DFT results

We ran PBE+D3(BJ) on SbB3N4 [No. 44] and found that its density of states within about 0.2 eV of the Fermi energy is 0.218 states/eV per atom.